DFT results

When an Al-on-Si substitution (site 3 of 4) in orthorhombic Ni$_3$Pt$_3$Ge$_2$Si$_4$ (Pmm2, orthorhombic) (1 in 16) is calculated with PBEsol, the a-axis lattice constant is 3.276 Å, the b lattice parameter is 3.344 Å, the c-axis length is 14.74 Å, the ⟨d⟩ from the doped site to its 6 NNs is 2.508 Å and the relative variation of the volume per atom is 0.172 %.
When a (1 0 0)-oriented surface of tetragonal Rh$_2$CaGe$_2$ (P4/nmm, tetragonal) (8.4 Å film) is calculated with r²SCAN+SOC (remark: doubtful: it includes the strain energy of another functional's geometry), the E$_{surf}$ is 1.22 J m⁻².
When tetragonal Ir$_4$Sc$_2$Mg$_2$B (I4/mmm, tetragonal) is calculated with r²SCAN+SOC, the DOS within ~0.2 eV of E$_F$ is 0.241 states/eV per atom.
When neutral interstitial Ge in monoclinic AlYGe$_2$O$_7$ (C2, monoclinic) (33-atom cell, from the pure elements) is calculated with MACE-MPA-0 (machine-learned potential), the defect formation energy is 3.83 eV.
We ran HISS on a (1 1 0)-oriented surface of orthorhombic InLa$_2$Ge (Amm2, orthorhombic) (9.4 Å film) and found that its DOS within ~0.2 eV of E$_F$ is 0.599 states/eV per atom.
We ran PBEsol on a Zn-on-Ga substitution in chalcopyrite GaCuS$_2$ (I-42d, tetragonal) (1 in 8) and found that its ΔE$_{sub}$ is 0.34 eV.
When a Nb-on-Ta substitution (site 3 of 3) in trigonal TaVC$_2$ (P3, trigonal) (1 in 9) is calculated with optB88-vdW, the DOS within ~0.4 eV of E$_F$ is 0.495 states/eV per atom.
When La3Ag3Ga6AlIn2 (F222) is calculated with PBEsol, the V/N is 20.7 Å3/atom.
We ran HSE12 on the (101) surface of Ag3Cu2 (P4/nmm) (11.2 Å film) (remark: doubtful: it includes the strain energy of another functional's geometry) and found that its E$_{surf}$ is 1.04 J m⁻².
We ran r2SCAN on monoclinic ordered In$_{0.6}$Al$_{0.4}$P (C2, monoclinic) and found that its a-axis lattice constant is 12.77 Å, its b lattice parameter is 5.727 Å, its c-axis length is 9.030 Å, its ρ$_{calc}$ is 3.924 g/cc, its mean nearest-neighbour (NN) spacing is 2.422 Å and its angle between the a and c axes of the conventional cell is 134.8 degrees.
We ran PBEsol+DMFT on orthorhombic FeRuSi (Cmcm, orthorhombic) and found that its largest paramagnetic-state d-shell local moment at long times is 1.205 μ_B, its maximum instantaneous local moment of a d shell is 2.026 μ_B and its m*/m$_{band}$ is 2.312.
When a (0 0 1)-oriented surface of SC16 GaAs (Pa-3, cubic) (10.4 Å film) is calculated with r2SCAN, the EA is 4.14 eV. As measured, GaAs (F-43m) has an electron affinity of 4.05 eV.